First-principles data

- the gas-phase reaction GeCl3 → GeCl2 + Cl: PBE0-D3(BJ) Ge-Cl distance to the leaving ligand in the reactant 2.149 Å, total Wiberg-Mayer bond order to the leaving ligand 0.96, relaxed force constant of the bond that breaks 230 N/m, Bader charge on the leaving ligand in the reactant -0.50 e, electronic dissociation energy to unrelaxed fragments 211 kJ/mol
- gas-phase reaction GeCl3I → GeCl2I + Cl: PBE0-D3(BJ) Ge-Cl distance to the leaving ligand in the reactant 2.122 Å, total Wiberg-Mayer bond order to the leaving ligand 0.89, relaxed force constant of the bond that breaks 264 N/m, Bader charge on the leaving ligand in the reactant -0.50 e, electronic dissociation energy to unrelaxed fragments 360 kJ/mol